{"compound": "cyclo[CH₂CH₂CH₂CH₂CH₂]* on Rh(100)", "method": "rev-vdW-DF2", "remark": "this method missed its lab check on binding energies", "Gibbs free energy change on adsorption (harmonic) at 200 °C and 10 Pa [eV]": 0.47, "Gibbs free energy change on adsorption (harmonic) at 300 °C and 10 Pa [eV]": 0.72, "Gibbs free energy change on adsorption (harmonic) at 400 °C and 10 Pa [eV]": 0.96}